Calculated properties

Compound; Space group; Functional; Remark; Volume per atom [Å^3/atom]
MoSSe; P3m1; GFN1-xTB (tight binding); doubtful: it relaxed to a cell whose proportions differ from the given one's by over 8%; 19.0
Sr2LuBiO6; C2/m; AM05; -; 14.8